DFT results

Compound, Space group, System, Functional, Remark, Result
"aniline adsorbed on Si(111), with one H on each top Si atom", -, "adsorbed without dissociation, 0.87/nm²", r2SCAN+rVV10, -, net atoms-in-molecules (Bader) charge on the adsorbate 0.01 e; vacuum level shift ΔE_vac due to adsorption 0.19 eV
"Rh-terminated Pnma Rh2Si(001) with a flat, clean surface", -, "cut with its top layer 0.66 Å above the next (Si) layer, primitive surface cell", DFT (r2SCAN), -, percentage change in the first interlayer spacing on relaxation -10.6 %
surface step IrF6* + H* → IrF5* + HF* on the (111) face of iridium, -, -, r2SCAN+rVV10//rev-vdW-DF2, "the same calculation in rev-vdW-DF2 missed its lab check; the saddle is only one stage's, and another may be higher; DFT didn't follow the whole path", activation energy Ea (reference: reactants adsorbed separately) 1.02 eV
the reaction HI* + O* → OH* + I* on Rh(111), -, -, harmonic transition-state theory on r2SCAN+rVV10//rev-vdW-DF2, the same calculation in rev-vdW-DF2 missed its lab check on barriers; a lower minimum lies just before the saddle; the slab's lower magnetic state isn't used, "log10 k_fwd (s⁻¹ per site, unit coverages) at 200 °C 13.0; log10 k_fwd (s⁻¹ per site, unit coverages) at 300 °C 13.0; log10 k_fwd (s⁻¹ per site, unit coverages) at 400 °C 12.9"
"rearranged form of bare β-Ga2O3(010), after adsorbing 10.2 HCl per nm²", -, "removal of one surface atom as GaCl3(g), 1.37 nm² cell", r2SCAN+rVV10, "not checked against measurements; a rebuilt layer, which a real surface needn't reach; an upper bound", "energy of removal at the most favourable site found, using surface ligands where any are needed 1.78 eV"
O vacancy holding one H in amorphous In-Si oxide (In:Si = 5:1), -, "charge: +1, H–In bonds: 1.76 Å and 2.29 Å, nearest O to H: 2.44 Å", DFT (r2SCAN), a learned potential made the glass; this method's wavenumbers just missed their lab check, frequency of the highest harmonic H mode 1624 cm^-1; Bader charge of H -0.40 e
gaseous InMe(CF3), -, name: methyl(trifluoromethyl)indium, binary-encounter-Bethe (BEB) theory on Hartree-Fock orbitals with an ωB97M-V threshold, not checked against measurements, electron-impact TICS at 8 eV 0.0171 Å²; electron-impact TICS at 10 eV 0.295 Å²; electron-impact TICS at 12 eV 0.665 Å²; electron-impact TICS at 15 eV 1.30 Å²; electron-impact TICS at 20 eV 2.93 Å²; electron-impact TICS at 30 eV 6.03 Å²
hydrogenated a-SiCN containing 39 atom % H (Si36N22C28H54 supercell), -, "one HCl molecule, bottleneck site of one cell, centred 2.03 Å from the nearest atom of the original gas-free glass, encircled by 9 Si, 6 C and 3 N ring atoms, nearest contact hydrogen to carbon at 1.95 Å", r2SCAN on r2SCAN+rVV10 geometries, "not checked against measurements; the glass is a bond-switching model; for the intact gas, which may also react with the glass; the top is approximate, as no saddle converged", "gas permeation barrier, taken as the maximum insertion energy along the easiest path through the glass with respect to the free gas 0.82 eV; percolation barrier for diffusion through the glass, measured from the deepest site 0.94 eV"
β-Si3N4, P63/m, "N interstitial, ground-state configuration in each charge state", DFT (r2SCAN), the supercell may bias an open shell's anisotropy; not checked against measurements, lowest principal value of the force dipole tensor at defect charge q = 0 (positive when it dilates the crystal) 8.4 eV; median of the three elastic dipole tensor eigenvalues for the defect with charge 0 (positive when the crystal tends to expand) 15.3 eV; largest principal value of the elastic dipole tensor in charge state 0 (positive for lattice expansion) 30.3 eV
monoclinic (P21/c) HfO2 with Lu on 12.5% of the cation sites and Ta on 12.5% of the cation sites, -, "stress-free, one quasi-random Hf24Lu4Ta4O64 cell", hybrid DFT (HSE06), not checked against measurements, "minimum pseudocubic lattice parameter 5.132 angstrom; length of the middle pseudocubic axis 5.183 angstrom; max(apc, bpc, cpc) 5.307 angstrom"
substitutional N on the O site in amorphous Ga-Zn-O (Ga:Zn = 1:1), -, "O site originally coordinated by two Ga (1.92, 1.96 Å) and two Zn (2.00, 2.21 Å), Fermi level at the CBM, relative to ½N2 and ½O2", HISS, "a learned potential made the glass; not checked against measurements, and a related check on crystals missed; one site in one model", E^f (q = +1) 7.47 eV; E^f (q = -1) 2.92 eV
the gas-phase dissociative ionization e⁻ + AlHI → AlH⁺ + I + 2 e⁻, -, -, r2SCAN-D4//ωB97X-D3(BJ), not checked against measurements, "Eth (thermochemical, 0 K) 10.57 eV"
ThSi2-type BaGe2, I41/amd, r2SCAN structure, LAK + Boltzmann transport with a constant relaxation time, the same calculation in r2SCAN missed its lab check on Hall coefficients for a constant mean free path, low-field Hall coefficient R0 for H ∥ a at T = 295 K 8.57 ×10⁻¹⁰ m³/C; low-field ordinary Hall coefficient RH at 295 K for B ∥ c 4.77 ×10⁻¹⁰ m³/C; directional mean of the ordinary Hall coefficient for ωcτ ≪ 1 at 295 K (RH < 0 for electrons) 7.30 ×10⁻¹⁰ m³/C
CHC* dissociation to C2* + H* on the Al3Sc(111) surface exposing both Al and Sc, -, -, harmonic transition-state theory on r2SCAN+rVV10//rev-vdW-DF2, the same calculation in rev-vdW-DF2 missed its lab check on barriers; the surface itself rearranges, "log10(k1/s⁻¹), forward step, T = 200 °C 3.7; log10(k1/s⁻¹), forward step, T = 300 °C 5.4; log10(k1/s⁻¹), forward step, T = 400 °C 6.5; lg(k_rev/s⁻¹) at 300 °C, site-normalised, unit coverages 2.8"
α-cristobalite SiO2(101) with 4.9 single silanols per nm², -, "band of the antisymmetric C-H stretch of CH3 bonded to N (the lower in wavenumber of 2 such; 5 modes per cell) at the reacting site before the step O-Hf(C5H5)(NMe2)2* → O-HfH(C5H5)(NMe2)* + MeN=CH2 (earlier: HfCp(NMe2)3 binds at O-H and loses NMe2 as HNMe2), 1.6 nm² cell", rev-vdW-DF2, not checked against measurements, IR intensity per cell with the field normal to the surface 42 km/mol
amorphous indium-gallium oxide (1:1 In:Ga), -, "O atom (bonded to 2 In and 2 Ga; 2.76 Å from the defect) at an O vacancy (charge +2; the missing O was bonded to 2 In and 1 Ga; nearest metals In at 2.2 Å, In at 2.4 Å, Ga at 2.8 Å, Ga at 3.1 Å and Ga at 3.4 Å)", LAK on r2SCAN geometries, such values missed their lab check; a learned potential made the glass; includes a lasting rearrangement of the glass, ¹⁷O NMR quadrupolar coupling parameter C_Q -2.67 MHz
beta-MoSi2, P6222, "Br replacing Si, dopant-favourable growth limit, (Δμ_Br, Δμ_Si) = (-1.08, -0.49) eV with respect to the elements", r2SCAN with HSE06 band edges, an unsure finite-size correction; a lower state may be missing; not checked against measurements, formation energy at the VBM for charge state +1 6.26 eV; midgap formation energy 6.52 eV
non-crystalline In–Ga–Zn oxide with [In]:[Ga]:[Zn] = 1:2:1, -, "O atom (bonded to 1 In and 3 Zn; 2.46 Å from the defect) at an O vacancy holding two H (charge +2; as one H on metal and a hydroxyl; the missing O was bonded to 1 In, 2 Ga and 1 Zn; nearest metals Ga at 1.7 Å, Ga at 2.2 Å, In at 2.4 Å, Zn at 2.5 Å and Zn at 3.6 Å)", DFT (r2SCAN), such values missed their lab check; a learned potential made the glass, ¹⁷O NMR quadrupolar coupling parameter C_Q 1.47 MHz; electric-field-gradient (EFG) asymmetry η 0.79
reaction Mo(PhEt)2* + O* → Mo(cyclo[C(CHCH3)CHCHCHCHCH])(PhEt)* + OH* on Mo(110), -, PhEt: ethylbenzene, r2SCAN+rVV10//rev-vdW-DF2, the same calculation in rev-vdW-DF2 missed its lab check, activation energy Ea (reference: reactants adsorbed separately) 1.37 eV
"fluorinated rutile TiO2(110) surface (5.2 terminal F/nm², 5.2 bridging F/nm²)", -, surface Ti atom (bonded to F and 5 O; 1.8 Å below the surface's top heavy atom; one of 6 alike), r2SCAN ΔSCF on r2SCAN+rVV10 geometries, "its lab check passed, but had no case like this; one of several forms of this termination; the surface is metastable, as it has a lower form; its calibration, in a metal, may not carry over; less sure for a transition metal in a compound", titanium 2p3/2 ionisation energy referred to the vacuum level and calibrated against one measured line 465.39 eV
gas-phase formation of Pt(CH2CHCH2)(CH3O) and CH3CHCH2 from Pt(CH2CHCH2)2 and CH3OH by protonolysis, -, -, ωB97M-V//ωB97X-D3(BJ), this method missed its lab check on transition metals' reaction enthalpies, heat of reaction ΔH at 298 K 74.0 kJ mol⁻¹; ΔG of reaction at 100 °C and 1 bar 58.3 kJ mol⁻¹; ΔG of reaction at 200 °C and 1 bar 55.0 kJ mol⁻¹; ΔG of reaction at 300 °C and 1 bar 51.9 kJ mol⁻¹; ΔG of reaction at 400 °C and 1 bar 49.0 kJ mol⁻¹
gas-phase dissociative electron attachment e⁻ + MoCp → Mo + Cp⁻, -, -, PBE0-D3(BJ)//ωB97X-D3(BJ), not checked against measurements, "Eth (thermochemical, 0 K) 0.47 eV"
Cl-terminated Ge(001)-(2×1), -, "reaction SiH4(g) + Cl* → H* + SiH3Cl(g) (exchange with a surface group; the two bonds swap partners) at a surface Ge atom, in-plane supercell area 2.56 nm²", r2SCAN+rVV10, -, H-Ge internuclear distance across the new bond in the optimized product structure 1.53 angstrom
RuAl(110) with 4.0 Br per square nanometre adsorbed on its terrace, -, "etch step *AlBr + *Br → AlBr2(g) (the Al is an adatom, and takes Br from the terrace), 1.00 nm² slab cell", RPBE//r2SCAN+rVV10, not checked against measurements; its electronic state is in doubt; other bonds change too; r2SCAN+rVV10's magnetism here may be an artefact, "energy of reaction to the adsorbed products, desorption energy not included -0.04 eV"